Calculated properties

A (100) film of Li5CuO4 (about 10 Å thick (on the ordered crystal's own axes), with K for the outermost Li) was studied in DFT (PBEsol), where its mean nearest-neighbour (NN) spacing equals 1.932 Å, its vertical height h between the lowest and highest atoms equals 10.21 Å and its distance from a substituted site to the nearest host atom in the film equals 2.338 Å.
Within PET-OMat-S (machine-learned potential), Ni₂AgIn₂ (space group No. 164) is found to have a bulk modulus B of 95 GPa.
Re substituting for Zr in c-Zr3N4 (space group I-43d) (1 in 12) was studied in DFT-LDA (remark: doubtful: the moment doesn't fit the electron count, so bands are partly filled on this k-mesh), where its calculated energy gap between occupied and unoccupied states equals 0.000 eV.
Within HSE06 hybrid DFT, Bi substituting for Sn in La6Sn2NO (space group Fm-3m) (1 in 8) is found to have a substitution energy E_sub of 0.08 eV.
the (010) Rb₂NaMnO₄ surface (space group No. 11) (5.9 Å film) was studied in DFT (PBEsol), where its total magnetic moment per atom equals 0.25 μB per atom.
Within r2SCAN meta-GGA, Y₃Ag₂Al (space group No. 123) is found to have an a-axis length of 3.599 Å, a lattice parameter c of 10.99 Å, a density of 5.942 g/cm^3, a mean nearest-neighbour (NN) spacing of 3.124 Å and a shortest interatomic distance of 3.112 Å.
the (112̄0) KAcSeTe surface (space group No. 160) (9.3 Å film) was studied in SG4 (remark: doubtful: it includes the strain energy of another functional's geometry), where its surface energy γ equals 0.52 J/m2.
The (101) surface of Sc4ZrAg5 (space group P4/mmm) (9.9 Å film) was studied in r2SCAN meta-GGA, where its mean nearest-neighbour (NN) spacing equals 2.864 Å, its film thickness t from the outermost nuclear positions equals 9.296 Å and its shortest interatomic distance equals 2.822 Å.
RbCsAu₄AsP (space group No. 22) was studied in vdW-DF-cx (remark: doubtful: it includes the strain energy of another functional's geometry), where its ΔE_mix vs. I4̄m2 RbCsAu₄P₂ and I4̄m2 RbCsAu₄As₂ equals -1.043 meV/atom.
Within r2SCAN meta-GGA, the (112̄0) Sr₂PtAl surface (space group No. 160) (6.5 Å film) is found to have a surface energy γ of 0.71 J/m2.
The (001) surface of BaCa2Sn (space group Cmcm) (4.5 Å film) was studied in HSE03+SOC (remark: doubtful: it includes the strain energy of another functional's geometry), where its surface energy γ equals 0.55 J/m2.
Within DFT-LDA, NaYSSe (space group No. 160) is found to have an electron effective mass m* of 0.52 m_e.